Simulation summary

formula & system & functional & remark & result \\
\hline
polar orthorhombic (Pca21) Hf0.5Zr0.5O2 with Cd on 6.25% of the cation sites and compensating vacancies on 3.12% of the O sites & stress-free, one quasi-random Hf15Zr15Cd2O62 cell & r2SCAN & not checked against measurements & cell parameter a 5.267 Å; b-axis lattice constant 5.050 Å; cell length c 5.116 Å \\
zinc- and titanium-codoped wurtzite GaN, with 16.7% and 16.7% of cation sites occupied, respectively & (0001) film, 0% biaxial strain, one Ga32Zn8Ti8N48 SQS & PBEsol & not checked against measurements & cell parameter a 3.211 Å; cell length c 5.187 Å \\
wurtzite-type AlN with scandium on 33.3% of the cation sites, filling adjoining basal planes sequentially & relaxed lattice, Al32Sc16N48 simulation cell & LDA & - & cell parameter a 3.210 Å; cell length c 5.083 Å \\
perovskite modification of SrZrO3 & (111)-oriented film under +2% biaxial strain, space group P21/c, pseudocubic setting with a ≤ b ≤ c & LDA & not checked against measurements & lattice parameter along the a axis 4.083 Å; b-axis length 4.083 Å; unit-cell dimension c 4.092 Å; volume per formula unit 68.16 Å3; ⟨B–X–B⟩ angle (B = octahedral cation, X = bridging anion) 154.8 degrees; maximum deviation of the cell angles from 90° 1.5 degrees \\
polar o-HfO2 co-doped on the cation sublattice with Ga (12.5%) and Ta (12.5%) & zero pressure, one Hf24Ga4Ta4O64 SQS & LDA & not checked against measurements & cell parameter a 5.187 Å; b-axis lattice constant 4.925 Å; cell length c 4.966 Å \\
polar orthorhombic (Pca21) Hf0.5Zr0.5O2 with Be on 3.12% of the cation sites and compensating vacancies on 1.56% of the O sites & (111) film at -2% biaxial strain, one quasi-random Zr16Hf15BeO63 cell & LDA & not checked against measurements & cell parameter a 5.157 Å; b-axis lattice constant 4.959 Å; cell length c 4.990 Å \\
La/F co-substituted polar orthorhombic HfO2, La at 3.12% of the cation sublattice and F at 1.56% of the anion sublattice & zero pressure, one Hf31LaO63F SQS & r2SCAN+rVV10 & not checked against measurements & cell parameter a 5.245 Å; b-axis lattice constant 5.044 Å; cell length c 5.067 Å \\
AlN with 50% cation-site Sc doping in the layered-hexagonal (h-BN-type) phase, layers held planar & in-plane lattice fixed to that of wurtzite (0001) at -3% biaxial strain, one Al24Sc24N48 special quasirandom structure & r2SCAN+rVV10 & not checked against measurements & cell parameter a 3.283 Å; cell length c 4.571 Å \\
polar orthorhombic (Pca21) Hf0.5Zr0.5O2 with Ce on 12.5% of the cation sites & (111) film, +2% biaxial strain, one Hf14Zr14Ce4O64 SQS & r2SCAN+rVV10 & not checked against measurements & cell parameter a 5.332 Å; b-axis lattice constant 5.139 Å; cell length c 5.159 Å \\
halite-type AlN with ytterbium replacing 4.17% of the host cations & zero pressure, one Al46Yb2N48 SQS & r2SCAN+rVV10 & not checked against measurements & cell parameter a 4.078 Å \\
polar orthorhombic (Pca21) ZrO2 with Ti on 3.12% of the cation sites & stress-free, one quasi-random Zr31TiO64 cell & r2SCAN & not checked against measurements & cell parameter a 5.286 Å; b-axis lattice constant 5.062 Å; cell length c 5.090 Å \\
ZrO2 (polar orthorhombic Pca2₁) doped with In on 6.25% of the cation sublattice and charge-balanced by vacancies on 1.56% of O sites & (111) film, 0% biaxial strain, one Zr30In2O63 SQS & PBEsol & not checked against measurements & cell parameter a 5.265 Å; b-axis lattice constant 5.059 Å; cell length c 5.085 Å \\
Ga0.75Sc0.25N with 2.08% cation-site Gd doping in the layered-hexagonal (h-BN-type) phase, layers held planar & zero pressure, one Ga35Sc12GdN48 SQS & r2SCAN & not checked against measurements & cell parameter a 3.434 Å; cell length c 4.605 Å \\
sphalerite-structure ZnO:Be (25 at.% of cations) & zero pressure, one Zn36Be12O48 SQS & PBEsol & not checked against measurements & cell parameter a 4.352 Å \\
sphalerite-structure GaN:(Mg,Hf) with 12.5 at.% Mg and 12.5 at.% Hf relative to all cations & zero pressure, one Ga36Mg6Hf6N48 SQS & PBEsol & not checked against measurements & cell parameter a 4.577 Å \\
polar orthorhombic (Pca21) ZrO2 with Zn on 3.12% of the cation sites and compensating vacancies on 1.56% of the O sites & (001) film at 0% biaxial strain, one quasi-random Zr31ZnO63 cell & r2SCAN & not checked against measurements & cell parameter a 5.280 Å; b-axis lattice constant 5.070 Å; cell length c 5.109 Å \\